Calculated properties

When an In atom (with a share of the trapped electrons; neighbours O at 2.13, 2.14 and 2.15 Å; nearest metal Ga at 2.64 Å; 2.62 Å from the defect) at interstitial H (charge -1; as a hydroxyl; nearest metals Zn at 2.5 Å, Ga at 2.5 Å, In at 2.6 Å, In at 2.7 Å and Zn at 3.0 Å) in InGaZnO₄ (amorphous, low density, 5.24 g/cm³) is calculated with r2SCAN ΔSCF (remark: not checked against measurements; a learned potential made the glass; metals trap two of the electrons, and in HSE06 such forms are almost never as stable as charge +1; includes a lasting rearrangement of the glass; without the cell's charged background, about 0.2 eV higher per unit of positive charge), the ΔBE(In 3d) relative to the In mean in the defect-free film is -0.03 eV.